Computed values

With DFT-r2SCAN, we obtain for Ba5Mg in C2/m, #12 a DOS near EF (about ±0.2 eV) of 1.453 states/eV per atom.
With DFT-r2SCAN, we obtain for Fe7Si (100) in I4/mmm, #139 (5.9 Å film) a DOS near EF (about ±0.2 eV) of 0.622 states/eV per atom, a spin polarisation near the Fermi level of -39.12 % and a maximum atom-resolved spin moment of 2.764 μ_B.
Calculations on Ba6Mg2In (100) in Fmmm, #69 (12.1 Å film) with DFT-r2SCAN yield a DOS near EF (about ±0.2 eV) of 1.037 states/eV per atom.
With HSEsol, we obtain for Ti2Ag in I4/mmm a DOS near EF (about ±0.2 eV) of 0.379 states/eV per atom and a mean Fermi speed of 5.369 10⁵ m/s.
Calculations on Sc3GaO in Cmcm, #63 with DFT (LDA) yield a DOS near EF (about ±0.2 eV) of 0.756 states/eV per atom.
With TASK, we obtain for Mg4IrCu2 in R-3m, #166 a DOS near EF (about ±0.2 eV) of 0.388 states/eV per atom.
Calculations on TiVC (100) in I-4m2, #119 (6.2 Å film) with DFT-r2SCAN yield a DOS near EF (about ±0.2 eV) of 0.687 states/eV per atom.
With r2SCAN+SOC, we obtain for Ca5Ag in P4/mmm, #123 a DOS near EF (about ±0.2 eV) of 1.020 states/eV per atom.